Crystal, Symmetry, Case, expt., Method, Result
Sn2MoO4, "P2_1/c, No. 14", -, -, r2SCAN+rVV10, crystal density 6.61 g/cm3; ΔE vs. competing phases 51 meV per atom; cohesive energy 5.19 eV/atom; density of states at the Fermi energy 0.13 per eV per atom
MgInO2, "Cmmm, No. 65", -, -, DFT-r2SCAN, crystal density 4.94 g/cm3; ΔE vs. competing phases 90 meV per atom; cohesive energy 4.62 eV/atom
Y2TaTe5, "P-1, No. 2", -, -, r2SCAN+rVV10, crystal density 6.46 g/cm3; ΔE vs. competing phases 64 meV per atom; cohesive energy 4.84 eV/atom; density of states at the Fermi energy 0.28 per eV per atom
TiIrSi, "Pnma, No. 62", -, -, DFT-r2SCAN, crystal density 10.27 g/cm3; ΔE vs. competing phases -135 meV per atom; cohesive energy 6.55 eV/atom; density of states at the Fermi energy 0.75 per eV per atom
PtSiO4, "P-3, No. 147", -, -, DFT-r2SCAN, crystal density 5.72 g/cm3; ΔE vs. competing phases 50 meV per atom; cohesive energy 5.39 eV/atom
CsCl-type SrO, -, -, "SrO (Fm-3m): cohesive energy 5.2 eV per atom (atomization enthalpy at 298 K, from measured heats, thermochemical cycle); SrO (rock salt, Fm-3m): density 5.009 g/cm³ (298 K, X-ray density)", DFT-r2SCAN, crystal density 5.76 g/cm3; ΔE vs. competing phases 381 meV per atom; cohesive energy 4.91 eV/atom
BiNbSb2Te6, "P-3m1, No. 164", -, -, r2SCAN+rVV10, crystal density 6.96 g/cm3; ΔE vs. competing phases 148 meV per atom; cohesive energy 3.14 eV/atom; density of states at the Fermi energy 0.52 per eV per atom
MnGeSbO6, "Pmn2_1, No. 31", -, -, r2SCAN+U, crystal density 5.95 g/cm3; ΔE vs. competing phases 96 meV per atom; density of states at the Fermi energy 0.05 per eV per atom
PdGa2S4, Pnnm, no spin, -, r2SCAN+rVV10, crystal density 4.25 g/cm3; cohesive energy 3.95 eV/atom
Bi2CoMnO6, "R3, No. 146", -, -, r2SCANh, crystal density 8.77 g/cm3
La2FeTe4, P-1, -, -, r2SCAN+rVV10, crystal density 5.95 g/cm3; ΔE vs. competing phases 156 meV per atom; cohesive energy 4.59 eV/atom
CaMnZnP2, "P2_1/m, No. 11", -, -, DFT-r2SCAN, crystal density 3.84 g/cm3; ΔE vs. competing phases 5 meV per atom; cohesive energy 3.63 eV/atom
Pd3AgGe, "P4/nmm, No. 129", -, -, DFT-r2SCAN, crystal density 10.21 g/cm3; ΔE vs. competing phases 25 meV per atom; cohesive energy 4.15 eV/atom; density of states at the Fermi energy 0.28 per eV per atom
1T-TiSe2, P-3m1, no spin, "TiSe2 (P-3m1): cohesive energy 4.49 eV per atom (heats of formation); TiSe2 (hexagonal, P-3m1): density 5.26 g/cm³", r2SCAN+rVV10, crystal density 5.17 g/cm3; cohesive energy 4.74 eV/atom; density of states at the Fermi energy 0.177 per eV per atom
cubic RuTe2, -, spin-unpolarized, "RuTe2 (pyrite, Pa-3): density 9.066 g/cm³", r2SCAN+rVV10, crystal density 8.96 g/cm3; cohesive energy 4.31 eV/atom
Ni2Au2Se5, "R-3m, No. 166", -, -, r2SCAN+rVV10, crystal density 8.58 g/cm3; ΔE vs. competing phases 117 meV per atom; cohesive energy 3.57 eV/atom; density of states at the Fermi energy 0.44 per eV per atom
Ti16CrAl15, P4/mmm, -, -, DFT-r2SCAN, crystal density 3.93 g/cm3; ΔE vs. competing phases 11 meV per atom; cohesive energy 4.55 eV/atom; density of states at the Fermi energy 0.60 per eV per atom
Sc2SnSe5, "C2/m, No. 12", -, -, r2SCAN+rVV10, crystal density 4.99 g/cm3; ΔE vs. competing phases 53 meV per atom; cohesive energy 4.52 eV/atom; density of states at the Fermi energy 0.27 per eV per atom
La2Co15Ni2, R-3m, -, -, DFT-r2SCAN, crystal density 8.48 g/cm3; ΔE vs. competing phases 52 meV per atom; cohesive energy 4.64 eV/atom; density of states at the Fermi energy 0.87 per eV per atom
FrBiPo2, "R-3m, No. 166", -, -, r2SCAN+rVV10, crystal density 8.02 g/cm3; ΔE vs. competing phases -17 meV per atom
Hf3P4, "P4/nmm, No. 129", -, -, r2SCAN+rVV10, crystal density 8.84 g/cm3; ΔE vs. competing phases 61 meV per atom; cohesive energy 6.11 eV/atom; density of states at the Fermi energy 0.24 per eV per atom
Sr12Co4MnGa6IrAs6O18, "C222, No. 21", -, -, DFT-r2SCAN, crystal density 6.16 g/cm3; ΔE vs. competing phases 31 meV per atom; cohesive energy 4.90 eV/atom; density of states at the Fermi energy 0.18 per eV per atom
FeScAlVN4, "P4mm, No. 99", -, -, DFT-r2SCAN, crystal density 5.12 g/cm3; ΔE vs. competing phases 196 meV per atom; cohesive energy 5.65 eV/atom; density of states at the Fermi energy 0.20 per eV per atom
Hf3WN6, Ibca, -, -, DFT-r2SCAN, crystal density 10.92 g/cm3; ΔE vs. competing phases 25 meV per atom; cohesive energy 7.03 eV/atom
Zn3Sb2As4, "P2_1/c, No. 14", -, -, r2SCAN+rVV10, crystal density 5.37 g/cm3; ΔE vs. competing phases 0 meV per atom; cohesive energy 2.70 eV/atom
Lu3O4, "P-1, No. 2", -, -, DFT-r2SCAN, crystal density 9.25 g/cm3; ΔE vs. competing phases 82 meV per atom; cohesive energy 7.07 eV/atom
Ti2Sn, "P6_3/mmc, No. 194", -, -, DFT-r2SCAN, crystal density 6.52 g/cm3; ΔE vs. competing phases 14 meV per atom; cohesive energy 4.58 eV/atom; density of states at the Fermi energy 0.26 per eV per atom
Sr2RhSe3F, "Pc, No. 7", -, -, DFT-r2SCAN, crystal density 5.36 g/cm3; ΔE vs. competing phases 84 meV per atom; cohesive energy 4.52 eV/atom; density of states at the Fermi energy 0.06 per eV per atom
NiAl3Ge3, "R-3m, No. 166", -, -, DFT-r2SCAN, crystal density 4.45 g/cm3; ΔE vs. competing phases 73 meV per atom; cohesive energy 4.03 eV/atom; density of states at the Fermi energy 0.39 per eV per atom
TiMn2C, "P4/nmm, No. 129", -, -, DFT-r2SCAN, crystal density 5.83 g/cm3; ΔE vs. competing phases 16 meV per atom; cohesive energy 5.16 eV/atom; density of states at the Fermi energy 0.40 per eV per atom
PtSn3O3(O2), "Pc, No. 7", -, -, r2SCAN+rVV10, crystal density 8.08 g/cm3; ΔE vs. competing phases 716 meV per atom; cohesive energy 4.41 eV/atom; density of states at the Fermi energy 0.07 per eV per atom
Cu8Si, "Fm-3m, No. 225", -, -, DFT-r2SCAN, crystal density 8.52 g/cm3; ΔE vs. competing phases 30 meV per atom; cohesive energy 4.00 eV/atom; density of states at the Fermi energy 0.24 per eV per atom